Simulation summary

| crystal | space group | system | functional | remark | result | measured |
|---|---|---|---|---|---|---|
| MoB | I41/amd | r2SCAN structure | r2SCAN + Boltzmann transport with a constant relaxation time | this method missed its lab check on Hall coefficients for a constant mean free path | ordinary Hall coefficient R0 at 295 K in a weak field parallel to a (negative for electron-like carriers) -1.19 ×10⁻¹⁰ m³/C; ordinary Hall coefficient R0 in the low-field limit (T = 295 K, H ∥ c, negative for electrons) -0.309 ×10⁻¹⁰ m³/C; direction-averaged ordinary low-field Hall coefficient RH at 295 K (negative for electrons) -0.895 ×10⁻¹⁰ m³/C | - |
| a-InGaZnO₄ model prepared by cooling at 270 K/ps | - | Ga atom (bonded to 4 O; 2.63 Å from the defect) at interstitial H (charge +1; as a hydroxyl; nearest metals Zn at 2.4 Å, Zn at 2.5 Å, Ga at 2.6 Å, In at 2.8 Å and Zn at 2.8 Å) | LAK on r2SCAN geometries | such values missed their lab check; a learned potential made the glass; includes a lasting rearrangement of the glass | C_Q (e²qQ/h) of ⁷¹Ga -12.7 MHz | - |
| nickel monosilicide (010) | #62 | axes: 5.2 × 3.4 × 5.6 Å | rev-vdW-DF2 | not checked against measurements | work function φ 4.99 eV | NiSi (Pnma): work function = 4.84 eV |
| conversion of adsorbed CH₂CCH and adsorbed oxygen into adsorbed CHCCH and adsorbed OH on Mo(321) | - | - | optB88-vdW//rev-vdW-DF2 | not checked against measurements | energy change of the surface reaction, each species adsorbed on its own 0.39 eV | - |
| an antiparallel bilayer of HfS2 in AbC AcB stacking | - | at -2% biaxial strain, sites lettered from the bottom, anions in capitals | optB86b-vdW | not checked against measurements; sensitive to the choice of valence shells | interlayer separation measured between the facing planes of atoms 3.018 Å | - |
| amorphous SiO2 with 4.1 OH per nm² | - | methanesulfonic acid adsorbed, 1.45 nm² cell | HSE06-D3(BJ)//r2SCAN+rVV10 | not checked against measurements; one patch of a glass that a learned potential made; the slab has a lower form | non-dissociative adsorption energy (negative if bound) -1.32 eV | - |
| amorphous Al₂O₃ with 7.2 OH/nm² | - | H2O adsorbed on a full inhibitor layer of ethanol (bound by EtOH + OH* → C2H5O* + H2O; 5.4 per nm²), cell footprint 1.11 nm² | r2SCAN+rVV10 | one patch of a glass that a learned potential made; the reference surface relaxed to a lower form; the slab has a lower form | shortest O–H distance between the molecule and the surface (O in the molecule, H in the surface) 1.83 Å; shortest H–O distance between the molecule and the surface (H in the molecule, O in the surface) 1.96 Å; net molecular charge in the adsorbed state (Bader partitioning) -0.03 e | - |
| AlMe2Cl adsorbed on bare amorphous HfO2 | - | molecular adsorbate, areal density 0.84 nm⁻² | rev-vdW-DF2//r2SCAN+rVV10 | not checked against measurements; one small patch, and a learned potential made the glass | adsorption energy with respect to 1/2 (AlMe2Cl)2(g) -2.25 eV | - |
| gaseous MoH | - | name: molybdenum monohydride | PBE0-D3(BJ)//ωB97X-D3(BJ) | not checked against measurements | ionisation energy (vertical) 7.72 eV; AIE 7.71 eV; vertical electron affinity (VEA) 0.34 eV | - |
| gas-phase reaction Ti(NMe2)3(NEt2) → Ti(NMe2)2(NEt2) + NMe2 | - | - | a collision-limit estimate on CCSD(T)//PBE0-D3(BJ) | not checked against measurements | log₁₀ of the upper-bound high-pressure-limit rate coefficient in s⁻¹ at 200 °C -19.0; log₁₀ of the upper-bound high-pressure-limit rate coefficient in s⁻¹ at 300 °C -12.2; log₁₀ of the upper-bound high-pressure-limit rate coefficient in s⁻¹ at 400 °C -7.5 | - |
| amorphous In-Ga-Zn oxide (In:Ga:Zn = 2:3:1) | - | Ga atom (neighbours O at 1.92, 1.97, 2.00, 2.00 and 2.05 Å; H at 1.78 Å; nearest metal In at 3.01 Å; 1.78 Å from the defect) at interstitial H (charge -1; as H on metal; nearest metals Ga at 1.8 Å, In at 2.0 Å, Ga at 2.8 Å, Ga at 3.0 Å and Ga at 3.2 Å) | LAK on r2SCAN geometries | such values missed their lab check; a learned potential made the glass; usually not the lowest form at this charge | C_Q (e²qQ/h) of ⁷¹Ga -10.2 MHz; quadrupole asymmetry parameter η 0.41 | - |
| interstitial O at the (10 9̄ 1̄ 7)/(5 1̄1 6 7) asymmetric grain boundary (22°) of hcp Ru | - | site no. 100 of 136 in order of increasing energy from a machine-learning potential, 0.84 solutes per nm² | PBEsol + Landauer transport | the same calculation in r2SCAN missed its lab check on pure metals' clean boundaries | increase in resistance-area product over the clean boundary 0.039 fΩ m²; resistance–area product (RA) 0.706 fΩ m²; R̄ (incident from (10 9̄ 1̄ 7) grain) 52.2 %; R̄ (incident from (5 1̄1 6 7) grain) 53.3 %; area-normalised Landauer conductance, G/A 0.7469 ×10¹⁵ S/m² | - |
| the reaction N2H4* + Cl* → NH2NH* + HCl* on Rh(111) | - | - | RPBE//rev-vdW-DF2 | - | activation energy Ea (reference: reactants adsorbed separately) 1.22 eV | - |
| amorphous In-Ga-Zn-O (In:Ga:Zn = 1:1:4) | - | In atom (neighbours O at 2.06, 2.06, 2.07, 2.08 and 2.58 Å; nearest metal Zn at 3.00 Å; 3.68 Å from the defect) at an O vacancy holding two H (charge +1; as two H on metals; the missing O was bonded to 1 In and 3 Zn; nearest metals Zn at 1.8 Å, Zn at 1.9 Å, Zn at 2.1 Å, In at 2.6 Å and Ga at 3.2 Å) | r²SCAN | a learned potential made the glass; this method's Ga and In couplings were 30 to 70% too small in two measured radicals; the isotropic part lacks core polarization; this form is never the stable one in HSE06 | isotropic ¹¹⁵In HFCC -29.1 MHz; A_min(¹¹⁵In) (hyperfine principal value of smallest magnitude) -26.6 MHz; principal value of A(¹¹⁵In) with the second-largest magnitude -29.9 MHz; ¹¹⁵In HFCC (largest-magnitude principal component) -30.8 MHz | - |
| the second transition state in the aqueous cleavage of the Zn-O bond of Zn(OH)(H2O)2-OZn(OH)(H2O)2 (a cluster model of an oxide of In, Ga, Zn or Sn, such as IGZO or ITO) by NH2OH (by its O) | - | 3 further explicit waters, etchant at 1 mol/L, a path on which the metal first binds the new group; at this point: Zn-O breaks | ωB97M-V/SMD//B3LYP-D4 | - | Wiberg bond index of the Zn–O bond to the leaving group 0.04; partial charge on the central Zn from IAO population analysis 1.54 e; IAO partial charge of the leaving oxygen atom -1.10 e | - |
| Ir | Fm-3m | B trapped at a vacancy, vacancies in equilibrium, under 1 bar each of B2H6 and H2, if no compound forms | r2SCAN+rVV10 on rescaled r2SCAN geometries | not checked against measurements | log₁₀ solubility of B (B/host atomic ratio) at 100 °C -13.3; log₁₀ solubility of B (B/host atomic ratio) at 400 °C -4.7 | - |
| Mg₂BaSi₂ | #139 | r2SCAN-relaxed structure | PBEsol | - | ballistic-limit conductance per cross-sectional area, current crossing the (001) plane 0.172 ×10¹⁵ S/m²; ballistic-limit conductance per cross-sectional area, current crossing the (100) plane 0.172 ×10¹⁵ S/m²; ballistic-limit conductance per cross-sectional area, current crossing the (110) plane 0.175 ×10¹⁵ S/m²; ballistic-limit conductance per cross-sectional area, current crossing the (101) plane 0.178 ×10¹⁵ S/m²; ballistic-limit conductance per cross-sectional area, current crossing the (111) plane 0.178 ×10¹⁵ S/m² | - |
| MoO₂Cl₂ on fluorinated wurtzite ZnO(101̄0), surface F density 11.9 × 10¹⁴ cm⁻² | - | molecular adsorbate, areal density 0.75 nm⁻² | RPBE-D3//r2SCAN+rVV10 | not checked against measurements; partly dissociated, with a bond stretched by over 18%; the surface is metastable, as it has a lower form; at best metastable, as a reacted form is lower in r2SCAN+rVV10; a bond of the surface opens | adsorption energy, defined as E(adsorbate/surface) − E(surface) − E(free adsorbate) -0.22 eV | - |
| polar orthorhombic (Pca21) ZrO2 with In on 12.5% of the cation sites and Ta on 12.5% of the cation sites | - | stress-free, one quasi-random Zr24In4Ta4O64 cell, uniform polarization reversal with the polar and spacer layers swapping roles | r²SCAN | the same calculation in r2SCAN+rVV10 missed its lab check; another path to the same state is lower; real films switch at far lower fields | intrinsic coercive field for forward switching, from the steepest slope of the energy path 11.8 MV/cm; intrinsic coercive field from max. dE/dP along the path, backward switching 7.8 MV/cm | - |
| ordered In₀.₁₂₅Al₀.₈₇₅N | #8 | Zr-for-In substitution, ordered alloy, chemical potentials referenced to the elemental phases | r2SCAN with HSE06 band edges | not checked against measurements | formation energy for EF in the middle of the band gap -3.21 eV; defect charge state q (EF at midgap) 1 e | - |
| Co(CH3C(CH2)CH3)(tmeda)Cl adsorbed on Al/Co-terminated CoAl(110) | - | tmeda: tetramethylethylenediamine | rev-vdW-DF2 | a bond is so stretched that an adsorbate may be little more than its pieces | net Bader charge of the adsorbate -1.27 e; work-function difference between the surface with and without the adsorbate, one adsorbate per 1.6 nm² -1.44 eV; harmonic ν_max of the adsorbate 3084 cm-1 | - |
| one Nb atom filling a single Al vacancy 4.9 Å beneath the Al/Sc-terminated (111) facet of Al₃Sc | - | - | rev-vdW-DF2 | - | Nb z-coordinate relative to the top atoms of the clean slab (positive towards vacuum) -4.89 Å; Nb off-centering distance 0.03 Å; shortest Nb–Al distance 2.83 Å; shortest Nb–Sc distance 2.92 Å; Bader effective charge of Nb -0.45 e; largest shift in a host atom's position 0.10 Å | - |
| gaseous SnMe3(OCH2CF3)⁺ | - | doublet, cation of: trimethyl(2,2,2-trifluoroethoxo)tin | ωB97X-D3(BJ) | - | zero-point vibrational energy (ZPVE) 4.200 eV | - |
| β-Si3N4(0001) with 6.0 NH2 and 6.0 NH per nm², after adsorbing 4.0 HCl per nm² | - | 1.50 nm² cell | r2SCAN+rVV10 | - | number of broken back bonds per cell 0.0 | - |